Crystal & Space group & System & Method & Remark & Result & experiment \\
\hline
tetragonal Al$_2$B$_8$Ba$_4$Cl$_3$NaO$_{18}$ & P4$_2$nm & - & r²SCAN & - & G 37 GPa; Young's modulus 93 GPa & - \\
trigonal BeMg$_2$P$_2$ & P3m1 & - & an independent-particle absorption spectrum (r²SCAN, shifted to G0W0's gap) & - & calculated optical absorption edge minus bandgap 1.35 eV; Δn at 589 nm 0.326; RI at 589 nm 3.02 & - \\
orthorhombic InNSZn & Pmn2$_1$ & - & HSE & - & N$_v$*K* (electrons, HSE06) 0.9; minimum eigenvalue of the electron effective mass tensor at the HSE06 level 0.14 m_0; HSE06 electron effective mass along the heaviest direction 0.16 m_0; min[E$_{CB2}$(k) − E$_{CB1}$(k)] for k near the CBM (HSE06) 2.34 eV; assured n-type complexity factor calculated with the HSE06 hybrid functional 0.9; assured electron density-of-states effective mass (HSE06) 0.14 m_0 & - \\
rhombohedral Ba$_4$O$_3$ & R$\bar{3}$m & - & r²SCAN & - & r2SCAN electron-phonon resistivity at room temperature in the lowest-resistivity direction, including any SOC correction 63.87 μΩ-cm & - \\
monoclinic CdInSbTe$_2$Zn & Cc & - & r²SCAN+rVV10 & - & calculated density 5.71 g/cm^3; E$_{hull}$ (compound itself excluded from the hull) 34 meV per atom; cohesive energy (E$_{coh}$) 2.63 eV per atom & - \\
rhombohedral N$_7$Y$_6$Zr & R$\bar{3}$ & - & r²SCAN & - & calculated density 6.05 g/cm^3; E$_{hull}$ (compound itself excluded from the hull) -2 meV per atom; cohesive energy (E$_{coh}$) 6.54 eV per atom; density of states at the Fermi energy 0.11 per eV per atom & - \\
tetragonal AlGeO$_6$Ta & P4$_2$nm & - & HSE & - & calculated lowest direct bandgap 3.79 eV & - \\
BaLa4Ti4O15 & P-3 & - & r²SCAN & - & heat of formation -3.6 eV per atom & - \\
TlSbSe2 & P21/m & - & r²SCAN+rVV10 & - & κ$_L$ along a at room temperature (BTE, r2SCAN) 0.48 W/m-K; BTE-calculated b-direction phonon thermal conductivity κ$_{ph}$ at room temperature in r2SCAN 1.05 W/m-K; c-axis lattice thermal conductivity at room temperature from the Boltzmann transport equation with r2SCAN 0.36 W/m-K; r2SCAN BTE mean free path Λ$_{50}$ at 50% thermal conductivity accumulation at room temperature 6.4 nm; mean κ$_{lat}$ at room temperature with no phonon–isotope scattering (r2SCAN phonon BTE) 0.62 W/m-K; four-phonon scattering rate of heat-carrying phonons normalized to their total rate at room temperature (Boltzmann equation, r2SCAN functional) 16.9 % & - \\
LaPt2B2C & I4/mmm & - & r²SCAN & - & heat of formation -0.7 eV per atom & - \\
orthorhombic As$_7$B$_7$BeTe & Pmm2 & temperature: 300 & r²SCAN & - & phonon thermal conductivity κ$_{ph}$ in the direction where it is highest, from the Boltzmann equation with r2SCAN at room temperature 284.82 W/m-K; mean κ$_{lat}$ at room temperature with no phonon–isotope scattering (r2SCAN phonon BTE) 234.90 W/m-K; four-phonon scattering rate of heat-carrying phonons normalized to their total rate at room temperature (Boltzmann equation, r2SCAN functional) 14.8 %; r2SCAN BTE mean free path Λ$_{50}$ at 50% thermal conductivity accumulation at room temperature 374.5 nm; κ$_L$ along a at room temperature (BTE, r2SCAN) 284.82 W/m-K; BTE-calculated b-direction phonon thermal conductivity κ$_{ph}$ at room temperature in r2SCAN 272.13 W/m-K & - \\
rhombohedral B$_2$S$_3$Si & R$\bar{3}$m & - & r²SCAN & the magnetic order is undecided & site magnetic moment (max.) 0.04 μB; J$_s$ 0.02 T; abs((N_↑ − N_↓)/(N_↑ + N_↓)) at E$_F$ 41 %; energy of the lowest non-ferromagnetic order relative to the ferromagnetic state 0.0 meV per magnetic atom & - \\
monoclinic C$_3$U$_2$V$_2$ & C2/m & - & r²SCAN & - & site magnetic moment (max.) 0.65 μB; J$_s$ 0.00 T; abs((N_↑ − N_↓)/(N_↑ + N_↓)) at E$_F$ 0.00 %; energy of the lowest non-ferromagnetic order relative to the ferromagnetic state -14 meV per magnetic atom & - \\
monoclinic Bi$_2$La$_5$O$_{12}$ & C2/m & - & r²SCAN, from the optical spectrum & - & plasma frequency of the Drude term 1.28 eV & - \\
hexagonal B$_2$O$_{12}$Rb$_3$Ta$_3$ & P$\bar{6}$2m & - & r²SCAN & - & calculated density 6.29 g/cm^3; cohesive energy (E$_{coh}$) 6.48 eV per atom & - \\
cubic BP & - & temperature: 300 & Boltzmann equation in r²SCAN+rVV10 & - & average lattice thermal conductivity at room temperature (r2SCAN+rVV10) 481.6 W/m-K; smallest eigenvalue of the κ$_L$ tensor at room temperature (r2SCAN-BTE) 481.61 W/m-K; lattice thermal conductivity anisotropy ratio κ$_{max}$/κ$_{min}$ at room temperature (BTE, r2SCAN) 1.00; mean relative spectral width of the phonon modes at room temperature from Boltzmann transport theory at the r²SCAN level 0.15 %; fractional contribution of intermode tunnelling to κ$_{ph}$ at room temperature from the phonon Boltzmann equation in r2SCAN 0.11 % & thermal conductivity = 490 W/(m K) \\
monoclinic Ag$_2$In$_2$SeTe$_3$ & C2 & temperature: 900, bands: hse06, carriers: holes, doping: 19 & perturbation theory (r²SCAN) & - & clamped-ion permittivity ε$_∞$ used for AMSET transport calculations 9.5 & - \\
In2Ga2AsP3 & C2 & (11-1) surface & r²SCAN & - & E$_{surf}$ 0.8 J/m^2 & - \\
trigonal BiMo$_2$O$_8$Rb & P$\bar{3}$m1 & - & HSE & - & calculated lowest direct bandgap 4.70 eV; calculated energy gap including spin-orbit interaction 4.07 eV & - \\
orthorhombic Al$_3$LiSb$_2$Sn & Imm2 & carriers: holes & PBEsol, with the gap widened to HSE06's & - & electronic part of the relative permittivity after widening the bandgap to that of HSE06 12.4; static dielectric constant ε$_0$ with a scissor correction to the HSE06 gap 14.4 & - \\
FeSbO4 & I41md & temperature: 300 & Boltzmann equation in PET-OMat, on a structure that the potential relaxed and DFT didn't & - & average lattice thermal conductivity at room temperature from the Boltzmann transport equation with a machine-learned potential 20.01 W/m-K; lattice contribution to the thermal conductivity at room temperature, maximum over all directions (Boltzmann transport, machine-learnt potential) 24.89 W/m-K; lowest principal lattice thermal conductivity (LTC) at room temperature from a phonon BTE calculation with a machine learning potential (MLP) 17.56 W/m-K; MLIP-based Boltzmann-transport lattice thermal conductivity anisotropy (highest/lowest direction) at room temperature 1.42; directionally averaged lattice thermal conductivity κ$_L$ of the isotopically pure crystal at room temperature from the phonon BTE with an ML potential 20.11 W/m-K; MLIP-predicted mean relative line width of the phonon modes at room temperature from the Peierls-Boltzmann equation 1.12 % & - \\
cubic Al$_2$CuRh & Fm$\bar{3}$m & (331) slab & r²SCAN & - & electron work function 4.6 eV & - \\
hexagonal antiperovskite Ba$_3$BiN & - & - & HSE & - & calculated lowest direct bandgap 1.45 eV & - \\
α-BiO$_4$Ta & - & - & HSE & without LO-TO splitting & highest optical phonon frequency at Γ 916 1/cm & - \\
orthorhombic O$_3$Sc$_2$ & Amm2 & - & r²SCAN & - & electronic dielectric constant 3.82; lowest optical phonon frequency at Γ 204 1/cm; maximum zone-center phonon frequency with LO-TO splitting 783 1/cm; mean wavenumber of the polar vibrational modes 336 1/cm & O3Sc2 (Ia-3): electronic permittivity = 4 (from n squared) \\
trigonal InS$_2$SbSe & P3m1 & - & optB86b-vdW & - & calculated bandgap 0.8 eV & - \\
monoclinic Br$_4$MgZn & P2$_1$/c & (011) slab & r²SCAN & - & ionization energy 7.5 eV & - \\
rhombohedral In$_{11}$S$_{16}$ & R$\bar{3}$m & - & r²SCAN & - & heat of formation -0.8 eV per atom & - \\
monoclinic Ni$_2$Os$_4$Sc$_3$ & C2/m & - & r²SCAN & - & calculated bandgap 0.0 eV & - \\
monoclinic AsCd$_4$Sb$_3$ & Pc & - & r²SCAN+rVV10 & - & calculated bandgap 0.2 eV & - \\
CsAmO4 & P21/c & - & r²SCAN & - & atomic volume 18 A^3/atom & - \\
cubic perovskite BaRuO3 & Pm-3m & double counting: following, bands: r2scan, kelvin: 600 & r²SCAN+DMFT at 600 K with no U on the anions, paramagnetic, with an assumed rate for phonons & with mostly assumed scattering & DMFT resistivity in the paramagnetic state at 600 K 61 μΩ-cm; paramagnetic-state thermoelectric power at 600 K from dynamical mean-field theory 33 μV K⁻¹ & - \\